Calculated properties

When ordered In<sub>0.2</sub>Al<sub>0.8</sub>Sb<sub>0.8</sub>As<sub>0.2</sub> [R3m] is calculated with AM05, the formation enthalpy is -0.1 eV per atom.
We ran r²SCAN on CaTlInBrCl<sub>3</sub> [Cm] and found that its formation enthalpy is -1.7 eV per atom.
We ran RPA@r²SCAN on RhPt<sub>3</sub> [Pm-3m] and found that its formation enthalpy is 0.0 eV per atom.
We ran PET-OMAD-S (machine-learned potential) on AlZrTa [Cmme] and found that its formation enthalpy is -0.1 eV per atom.
When MgHg<sub>6</sub>Se<sub>5</sub>Te<sub>2</sub> [R3m] is calculated with vdW-DF-cx, the formation enthalpy is -0.3 eV per atom.
We ran r²SCAN on PdPt<sub>5</sub>Sn<sub>2</sub> [I4/mmm] and found that its formation enthalpy is -0.4 eV per atom.
We ran GGA-PBEsol on Ga<sub>5</sub>AlAs<sub>6</sub> [C222] and found that its formation enthalpy is -0.3 eV per atom.
When AlSnCu [Ima2] is calculated with WC, the formation enthalpy is 0.0 eV per atom.
We ran PET-MAD-S 1.6+D3(BJ) (machine-learned potential) on InRhF<sub>6</sub> [R-3] and found that its formation enthalpy is -2.3 eV per atom.
When In2Ga4NP4As [P1] is calculated with MACE-MPA-0+D3(BJ) (machine-learned potential), the formation enthalpy is -0.3 eV per atom.
We ran r²SCAN+rVV10 on ScPdCu [Cmcm] and found that its formation enthalpy is -0.6 eV per atom.
We ran r²SCAN on Cd<sub>2</sub>Zn<sub>4</sub>SeS<sub>5</sub> [P1] and found that its formation enthalpy is -0.9 eV per atom.
When Ti<sub>2</sub>SnN [P6<sub>3</sub>/mmc] is calculated with MS-B86bl, the formation enthalpy is -1.1 eV per atom.
When D019 WIr3 [P63/mmc] is calculated with HSE, the formation enthalpy is -0.4 eV per atom.
We ran GGA-PBEsol on CaZnGe [P6<sub>3</sub>/mmc] and found that its formation enthalpy is -0.6 eV per atom.
When PdAlO<sub>2</sub> [R-3m] is calculated with BEEF-vdW, the formation enthalpy is -2.1 eV per atom.
We ran PET-OMat-S (machine-learned potential) on LaY<sub>2</sub>In<sub>3</sub> [P4/mmm] and found that its formation enthalpy is -0.5 eV per atom.
We ran RPA@r²SCAN on Nb2V2CN3 [P3m1] and found that its formation enthalpy is -0.8 eV per atom.
When BaY<sub>3</sub>Pd [Pm-3m] is calculated with PET-OMat-S (machine-learned potential), the formation enthalpy is -0.2 eV per atom.
When MgAuAgIn [F-43m] is calculated with r²SCAN, the formation enthalpy is -0.3 eV per atom.
When YLuV<sub>2</sub>O<sub>8</sub> [I-4] is calculated with r²SCAN+D3(BJ)-ATM, the formation enthalpy is -3.3 eV per atom.
We ran r²SCAN-L on SrPd<sub>2</sub>GaP [I4mm] and found that its formation enthalpy is -0.8 eV per atom.
We ran PET-MAD-S 1.6 (machine-learned potential) on ordered Sn<sub>0.2</sub>Ge<sub>0.4</sub>Si<sub>0.4</sub> [Cm] and found that its formation enthalpy is 0.1 eV per atom.
We ran HSE on Rb<sub>2</sub>LaBiS<sub>4</sub> [P2/m] and found that its formation enthalpy is -1.4 eV per atom.
When BaAu<sub>2</sub>SiTe<sub>4</sub> [I222] is calculated with WC, the formation enthalpy is -0.5 eV per atom.
When NaAgCdSnO<sub>4</sub> [I-4] is calculated with HSE, the formation enthalpy is -1.1 eV per atom.
When CaZn<sub>2</sub>GaSi [I-4m2] is calculated with LDA, the formation enthalpy is -0.3 eV per atom.
We ran GGA-PBEsol on ordered Hf<sub>0.5</sub>Ti<sub>0.5</sub>Si<sub>2</sub> [C2/m] and found that its formation enthalpy is -0.4 eV per atom.
We ran SevenNet-l3i5+D3(BJ) (machine-learned potential) on ZnCdAl2Cl8 [P1] and found that its formation enthalpy is -1.4 eV per atom.
We ran r²SCAN on ordered Cs<sub>0.5</sub>K<sub>0.5</sub>RbTe [P-3m1] and found that its formation enthalpy is -1.2 eV per atom.
As measured, Al3Ni2 (δ, P-3m1) has a formation enthalpy of -282.6 kJ/mol, or -0.5858 eV/atom. When Al<sub>3</sub>Ni<sub>2</sub> [Immm] is calculated with LDA (remark: doubtful: it includes the strain energy of another functional's geometry), the formation enthalpy is -0.4 eV per atom.
When MgSn<sub>2</sub>Zn<sub>2</sub>O<sub>5</sub> [R3m] is calculated with LDA (remark: doubtful: it includes the strain energy of another functional's geometry), the formation enthalpy is -1.5 eV per atom.